Crystal	Space group	Case	Theory	Remark	Formation energy [eV]
Lu2Si2O7	P4_12_12	V(O)^0 (site 2 of 4), 44-atom cell, from the pure elements	r2SCAN	-	6.56
fcc VH2	-	O(i)^0, 24-atom cell, V-rich	r2SCAN	doubtful	-1.88
ordered Ge0.25Si0.75	Pmmn	Si(Ge)^0, 32-atom cell, Si-rich	r2SCAN	-	0.01
ordered Sn0.1Ge0.3Si0.6	I-4m2	H(i)^0, 30-atom cell, from the pure elements	r2SCAN+SOC	doubtful: it includes the strain energy of another functional's geometry	1.64
V3W3N4	P4mm	v(N)^0 (site 1 of 4), 40-atom cell, from the pure elements	MACE-MPA-0 (machine-learned potential)	-	1.54
InGa5PAs5	Pm	F(i)^0, 24-atom cell, from the pure elements	SevenNet-0 (machine-learned potential)	-	-1.88
ordered Hg0.75Zn0.25S0.5Se0.5	Cmm2	Hg(Zn)^0, 32-atom cell, from the pure elements	r2SCAN+SOC	doubtful: it includes the strain energy of another functional's geometry	1.24
CdS	R3m	V(S)^0 (site 5 of 5), 40-atom cell, S-rich	PBEsol	-	2.88
Mg5Al9	R-3m	neutral Mg interstitial, 56-atom cell, Mg-rich	HSE06	doubtful: it includes the strain energy of another functional's geometry	0.86
ordered Hf0.75Zr0.25S1.25Se0.75	P3m1	S(Se)^0 (site 3 of 3), 36-atom cell, from the pure elements	HSE06+D3(BJ)	doubtful: it includes the strain energy of another functional's geometry	-0.42
Y2CuGeBi	P63/mmc	neutral Cu vacancy, 30-atom cell, from the pure elements	MACE-MPA-0 (machine-learned potential)	-	0.89
HgZn7S8	Cm	neutral H interstitial, 32-atom cell, from the pure elements	HSE06	doubtful: it includes the strain energy of another functional's geometry	2.06